Calculated properties

N on O's site in amorphous InGaZnO4, at an O site originally bonded to Ga at 1.91 Å, In at 2.14 Å, In at 2.26 Å, In at 2.33 Å, Fermi level at the conduction band minimum, against ½N2 and ½O2 | DFT (r2SCAN) (remark: a learned potential made the glass; not checked against measurements, and a related check on crystals missed; one site in one model; the holes would rather be in the valence band) | formation energy (charge +1): 6.26 eV
CH<sub>3</sub>O/δ-Ni<sub>2</sub>Si(100) (Ni-terminated, axes b < a < c) | r2SCAN+rVV10//rev-vdW-DF2 (remark: the same calculation in rev-vdW-DF2 missed its lab check) | formation energy (against CH4(g), H2O(g) and H2(g)): 0.31 eV
Mo(CO) adsorbed on Mo/N-terminated β-Mo2N(001) | r2SCAN+rVV10//rev-vdW-DF2 (remark: the same calculation in rev-vdW-DF2 missed its lab check) | formation energy (against Mo(s), CH4(g), H2O(g) and H2(g)): 2.88 eV
CH<sub>3</sub>CHCHC/Mo(110) adsorption system | RPBE//rev-vdW-DF2 (remark: the same calculation in rev-vdW-DF2 missed its lab check) | formation energy (against CH4(g) and H2(g)): 3.90 eV
a-InGaZnO (In:Ga:Zn = 5:1:3) with one O atom replaced by F, at an O site originally bonded to In at 2.07 Å, Zn at 2.15 Å, In at 2.23 Å, In at 2.34 Å, Fermi level at the conduction band minimum, against ½F2 and ½O2 | hybrid DFT (HSE06) (remark: a learned potential made the glass; not checked against measurements; one site in one model; may include the glass's own relaxation; includes a lasting rearrangement of the glass) | formation energy (charge -1): 0.30 eV
chlorine interstitial (Cl_i) in a-In-Ga-Zn-O with In:Ga:Zn = 2:3:1, at a site where it rests at charge -1 as a chloride ion, with Cl bonded to Zn at 2.30 Å, Zn at 2.41 Å, Ga at 2.58 Å, Fermi level at the conduction band minimum, against ½Cl2 | HISS (remark: a learned potential made the glass; not checked against measurements; one site in one model) | formation energy (charge -1): -0.19 eV
CFCO/Rh(211) adsorption system | rev-vdW-DF2 (remark: this method missed its lab check) | formation energy (against H2O(g), CH4(g), HF(g) and H2(g)): 2.70 eV
an interstitial N2 molecule in amorphous In2O3, at a site beside a void where it rests at charge 0 as an N2 molecule, with N bonded to no metal, and N bonded to In at 2.58 Å, Fermi level at the conduction band minimum, against N2 gas | DFT (r2SCAN) (remark: a learned potential made the glass; not checked against measurements; without dispersion; one site in one model; includes a lasting rearrangement of the glass) | formation energy (charge 0): 1.30 eV
Al(N(CH3)2)(CH3O) adsorbed on Al-terminated Al3Ta(110) | RPBE//rev-vdW-DF2 (remark: the same calculation in rev-vdW-DF2 missed its lab check) | formation energy (against Al(s), CH4(g), NH3(g), H2O(g) and H2(g)): 1.92 eV
Ti(HBr)(NH<sub>2</sub>) on N/Ti-terminated TiN(100) | rev-vdW-DF2 (remark: this method missed its lab check; some starts fell apart, so it may be short-lived) | formation energy (against Ti(s), HBr(g), NH3(g) and H2(g)): -0.41 eV
Si(CH<sub>3</sub>)<sub>2</sub>(OH)/Ru(0001) adsorption system | RPBE//rev-vdW-DF2 (remark: the same calculation in rev-vdW-DF2 missed its lab check) | formation energy (against CH4(g), SiH4(g), H2O(g) and H2(g)): -0.40 eV
PO/Co(0001) adsorption system | RPBE//rev-vdW-DF2 (remark: the same calculation in rev-vdW-DF2 missed its lab check) | formation energy (against H2O(g), PH3(g) and H2(g)): -0.87 eV
one added water molecule (whole or as two hydroxyls) in amorphous In-Zn oxide (In:Zn = 5:1), mean over sites beside voids, Fermi level at the conduction band minimum, against water vapour | HSE06 (relaxed in HSE06) (remark: a learned potential made the glass; not checked against measurements, and a related check on crystals missed; without dispersion) | formation energy (charge 0, as two hydroxyls): -1.17 eV | formation energy (charge 0, as a whole molecule): -0.45 eV
adsorbed HCO on Si-terminated C54-TiSi<sub>2</sub>(111) | optB88-vdW//rev-vdW-DF2 (remark: the same calculation in rev-vdW-DF2 missed its lab check; some starts fell apart, so it may be short-lived) | formation energy (against CH4(g), H2O(g) and H2(g)): 1.23 eV
CH3C(C)CH adsorbed on Ir(111) | rev-vdW-DF2 (remark: this method missed its lab check) | formation energy (against CH4(g) and H2(g)): 3.22 eV
interstitial hydrogen near the interface between amorphous SiO<sub>2</sub> and the underlying amorphous InGaZnO<sub>4</sub>, 1.9 Å into the amorphous InGaZnO4 from interface 2, bonded to 1 O at charge +1, bonded to 1 O at charge -1, Fermi level at the VBM of amorphous InGaZnO4, against H2 molecules | HISS (remark: one site in one model; not checked against measurements) | formation energy (charge +1): -3.58 eV
surface-bound CHCCHCCH on PtSi (011) in the b < a < c axis setting, Si-terminated | r2SCAN+rVV10//rev-vdW-DF2 (remark: the same calculation in rev-vdW-DF2 missed its lab check) | formation energy (against CH4(g) and H2(g)): 7.29 eV
interstitial hydrogen near the interface between amorphous HfO<sub>2</sub> and the underlying amorphous InGaZnO<sub>4</sub>, 1.7 Å into the amorphous HfO2 from interface 1, bonded to 1 O at charge +1, bonded to 1 O at charge -1, Fermi level at the VBM of amorphous InGaZnO4, against H2 molecules | hybrid DFT (HSE06) (remark: one site in one model; not checked against measurements) | formation energy (charge +1): -4.05 eV
a-InGaZnO (In:Ga:Zn = 1:2:1) with one O atom replaced by F, at an O site originally bonded to Ga at 1.83 Å, Zn at 1.91 Å, Ga at 1.97 Å, Fermi level at the conduction band minimum, against ½F2 and ½O2 | HSE06 (relaxed in HSE06) (remark: a learned potential made the glass; not checked against measurements; one site in one model; may include the glass's own relaxation; the ion has left its site, so it's more like an interstitial near a neutral vacancy) | formation energy (charge -1): 0.31 eV
Ni(cyclo[CCHCHCHCH]) adsorbed on Al/Ni-terminated NiAl(110) precovered with 3.2 I per nm², in-plane cell area 0.94 nm² | optB88-vdW//rev-vdW-DF2 (remark: the same calculation in rev-vdW-DF2 missed its lab check on clean surfaces) | formation energy (against Ni(s), CH4(g) and H2(g)): 6.06 eV
interstitial molecular N<sub>2</sub> in amorphous In-Ga-Zn-O with In:Ga:Zn of 4:2:3, at the edge of a void, where it stays intact as N<sub>2</sub> at net charge 0, neither N attached to a metal, electron chemical potential at the CBM, N<sub>2</sub> gas reservoir | DFT (r2SCAN) (remark: a learned potential made the glass; not checked against measurements; without dispersion; one site in one model) | formation energy (charge 0): 1.42 eV
SiCHCH<sub>2</sub> adsorbed on the Al-terminated θ-CuAl<sub>2</sub>(001) surface | r2SCAN+rVV10//rev-vdW-DF2 (remark: the same calculation in rev-vdW-DF2 missed its lab check) | formation energy (against CH4(g), SiH4(g) and H2(g)): 2.06 eV
O interstitial in amorphous In-Ga-O (In:Ga = 1:5), at a site where it rests at charge 0 as a peroxide ion, with O bonded to Ga at 1.88 Å, Ga at 1.96 Å, and O bonded to Ga at 1.87 Å, Fermi level at the conduction band minimum, against ½O2 | HISS (remark: a learned potential made the glass; not checked against measurements, and a related check on crystals missed; one site in one model) | formation energy (charge 0): 1.09 eV | formation energy (charge -2): -2.00 eV
SiF<sub>2</sub>N(CH<sub>3</sub>)<sub>2</sub> on Si-terminated Mo<sub>3</sub>Si(110) | optB88-vdW//rev-vdW-DF2 (remark: the same calculation in rev-vdW-DF2 missed its lab check) | formation energy (against CH4(g), NH3(g), SiH4(g), HF(g) and H2(g)): -2.89 eV
interstitial F in amorphous In-Ga-Zn oxide (In:Ga:Zn = 3:1:1), at a site where it rests at charge -1 as a fluoride ion, with F bonded to In at 2.20 Å, In at 2.23 Å, Zn at 2.25 Å, Fermi level at the conduction band minimum, against ½F2 | DFT (r2SCAN) (remark: a learned potential made the glass; not checked against measurements; one site in one model) | formation energy (charge -1): -2.72 eV
O interstitial in amorphous Ga-Zn-O (Ga:Zn = 1:1), at a site where it rests at charge 0 as a peroxide ion, with O bonded to Ga at 1.94 Å, Zn at 2.05 Å, Zn at 2.06 Å, and O bonded to Zn at 1.95 Å, Zn at 2.33 Å, Zn at 2.41 Å, Fermi level at the conduction band minimum, against ½O2 | HISS (remark: a learned potential made the glass; not checked against measurements, and a related check on crystals missed; one site in one model) | formation energy (charge 0): 1.00 eV | formation energy (charge -2): -2.54 eV
fluorine substituting for oxygen in amorphous indium gallium oxide with In:Ga = 1:1, on a fourfold O site with Ga (1.98, 2.04 Å) and In (2.16, 2.54 Å) neighbors in the pristine host, Fermi energy at the conduction band edge, with respect to ½F<sub>2</sub> and ½O<sub>2</sub> | DFT (r2SCAN) (remark: a learned potential made the glass; not checked against measurements; one site in one model) | formation energy (charge +1): -0.94 eV
incorporated water (one molecule, as H2O or two hydroxyls) in amorphous In-Ga-Zn-O with [In]:[Ga]:[Zn] = 5:1:6, at a site beside a void where it rests at charge 0 as two hydroxyls, with O bonded to In at 2.18 Å, In at 2.29 Å, In at 2.34 Å, and O bonded to Zn at 1.98 Å, In at 2.18 Å, Fermi level at the conduction band minimum, against water vapour | HISS (remark: a learned potential made the glass; not checked against measurements, and a related check on crystals missed; without dispersion; one site in one model; includes a lasting rearrangement of the glass) | formation energy (charge 0): -0.88 eV
CHCCHC on Al/Ir-terminated IrAl(110) | r2SCAN+rVV10//rev-vdW-DF2 (remark: the same calculation in rev-vdW-DF2 missed its lab check) | formation energy (against CH4(g) and H2(g)): 5.96 eV
cyclo[CH2CH2CH2CH2CH] adsorbed on Ni/Si-terminated NiSi(111) | rev-vdW-DF2 (remark: this method missed its lab check) | formation energy (against CH4(g) and H2(g)): 2.71 eV
AlFI/γ-TiAl(110) (Al-terminated) | optB88-vdW//rev-vdW-DF2 (remark: the same calculation in rev-vdW-DF2 missed its lab check) | formation energy (against Al(s), HF(g), HI(g) and H2(g)): -3.99 eV
CHCHCHCC/Cu(111) adsorption system | optB88-vdW//rev-vdW-DF2 (remark: the same calculation in rev-vdW-DF2 missed its lab check) | formation energy (against CH4(g) and H2(g)): 7.84 eV